First-principles data

With PBEsol, we obtain for TiSiO4 (P63mc) a V/N of 20.6 Å³/atom. With HSE06, we obtain for the (10-10) Ti2FeAl3 surface (P63/mmc) (13.1 Å thin film) a near-Fermi-level density of states (DOS, window half-width ≈ 0.2 eV) of 0.283 states/eV per atom, a spin polarization near the Fermi level of 22.47 % and a maximum spin magnetic moment on a single atom of 2.721 μ_B. Calculations on the (10-11) Ba2N surface (R-3m) (13.4 Å thin film) with PBEsol yield a near-Fermi-level density of states (DOS, window half-width ≈ 0.2 eV) of 0.607 states/eV per atom. With PBEsol, we obtain for the (10-10) Zr2AgZn6 surface (P6/mmm) (13.1 Å thin film) a near-Fermi-level density of states (DOS, window half-width ≈ 0.2 eV) of 0.653 states/eV per atom.